| Compound | Symmetry | Functional | Result |
|---|---|---|---|
| monoclinic Ag2SbAsTe4 | P2/m | r²SCAN+rVV10 | density of electronic states at εF 0.27 per eV per atom |
| PbAcO2Br | I4mm | r²SCAN+rVV10 | occupation n_5f per Ac atom 0.5; normalized first moment of the occupied Ac 5f projected density of states about the VBM -2.05 eV; occupation n_2p per O atom 4.8; normalized first moment of the occupied O 2p projected density of states about the VBM -1.59 eV; occupation n_4p per Br atom 5.3; normalized first moment of the occupied Br 4p projected density of states about the VBM -2.24 eV |
| tetragonal LaAg2GeSi | I4mm | r2SCAN meta-GGA | ε″ (interband, 0.5 eV) 5.0; ε″ (interband, 0.75 eV) 34; ε″ (interband, 1 eV) 35; ε″ (interband, 1.25 eV) 23; ε″ (interband, 1.5 eV) 16; ε″ (interband, 2 eV) 14 |
| hexagonal Ti6PdSb2 | P-62m | r2SCAN meta-GGA | average QTAIM charge of Ti 1.04 e; average QTAIM charge of Pd -2.45 e; average QTAIM charge of Sb -1.89 e |